SiH₃I (Pmn2₁) (lattice fixed to that of SiH₃Br) was studied in DFT-LDA, where its min. optical phonon freq. at Γ (imag. as negative) equals 50.03 cm-1.
MgAl₂GeN₄ (I4̄2m) was studied in r²SCAN, where its min. optical phonon freq. at Γ (imag. as negative) equals 291.9 cm-1, its average electronic part of the relative permittivity equals 4.488, its directionally averaged long-wavelength refractive index equals 2.119 and its optical birefringence (extraordinary minus ordinary) equals 0.048.
Within r²SCAN, ordered Ba₀.₂₅Sr₀.₇₅ZnIn (Pm) is found to have a min. optical phonon freq. at Γ (imag. as negative) of 47.95 cm-1.
Within DFT-LDA, germanium monosulfide (R3̄m) is found to have a min. optical phonon freq. at Γ (imag. as negative) of 89.15 cm-1.
ordered In₀.₅Ga₀.₅S₀.₇₅Se₀.₂₅ (R3m) (+1% (0001) biaxial strain) was studied in rVV10, where its min. optical phonon freq. at Γ (imag. as negative) equals 20.68 cm-1.
MgCdSn2As4 (I-4) was studied in PET-OMat-S (machine-learned potential), where its min. optical phonon freq. at Γ (imag. as negative) equals 46.64 cm-1, its Tr(κL)/3 at 300 K equals 6.399 W/m·K, its lattice contribution to the thermal conductivity normal to the c axis at 300 K equals 6.428 W/m·K, its lattice thermal conductivity κL along c at 300 K equals 6.340 W/m·K and its mean κ_lat of the monoisotopic crystal at T = 300 K equals 6.489 W/m·K.
Within AM05, Mg3HgTe4 (P-43m) (+3% uniaxial strain along [001]) is found to have a min. optical phonon freq. at Γ (imag. as negative) of 32.64 cm-1.
Within SevenNet-l3i5+D3(BJ) (machine-learned potential), LaSeO₃F (P2₁/m) is found to have a min. optical phonon freq. at Γ (imag. as negative) of 32.95 cm-1.
Within PET-OMat-S (machine-learned potential), KNa₂Au₃SbP (R3m) is found to have a min. optical phonon freq. at Γ (imag. as negative) of 34.80 cm-1.
Within GGA-PBEsol, CsInBr₂ (R3̄m) is found to have a min. optical phonon freq. at Γ (imag. as negative) of 34.03 cm-1, an average electronic part of the relative permittivity of 3.803, a directionally averaged long-wavelength refractive index of 1.950 and an optical birefringence (extraordinary minus ordinary) of -0.096.
Sn3Si6C (Imm2) (+3% biaxial strain in the (001) plane) was studied in GGA-PBEsol, where its min. optical phonon freq. at Γ (imag. as negative) equals -97.09 cm-1.
Within r²SCAN, MgIn₂SiO₆ (R3̄) is found to have a min. optical phonon freq. at Γ (imag. as negative) of 104.2 cm-1, an average electronic part of the relative permittivity of 3.964, a directionally averaged long-wavelength refractive index of 1.991 and an optical birefringence (extraordinary minus ordinary) of -0.057.
AgCu₂Bi (Pmmn) was studied in r²SCAN, where its min. optical phonon freq. at Γ (imag. as negative) equals 34.31 cm-1.
Within vdW-DF-cx, Ti₃Sn (Pm3̄m) ([111] axis strained uniaxially by -0.5%) is found to have a min. optical phonon freq. at Γ (imag. as negative) of 164.5 cm-1.
ordered Ga₀.₅Al₀.₅As (R3̄m) was studied in GGA-PBEsol, where its min. optical phonon freq. at Γ (imag. as negative) equals 93.59 cm-1, its ab-plane electron-phonon resistivity at 300 K equals 34.68 micro-ohm cm, its phonon resistivity ρph parallel to c at T = 300 K equals 29.23 micro-ohm cm, its λe-ph equals 1.291 and its electron mean free path (EMFP) at 300 K equals 3.028 nm.
Within HSE, lutetium titanate (C2/m) is found to have a min. optical phonon freq. at Γ (imag. as negative) of 103.8 cm-1.